With PBEsol, we obtain for As1 K1 Na2 O4 [I222] (in the KAg₂AsO₄ lattice) an elastic Debye temperature of 357.5 K.
Calculations on Ga2 N4 Sc1 Y1 [Pmm2] with PBEsol yield an elastic Debye temperature of 405.4 K.
Calculations on bct Sn [I4/mmm] with AM05 yield an elastic Debye temperature of 151.3 K. In the lab, Sn (I41/amd) shows a Debye temperature of 200 K (calorimetric, limit T to 0 K).
With r2SCAN, we obtain for In3 O6 Sc1 [R-3] an elastic Debye temperature of 457.0 K.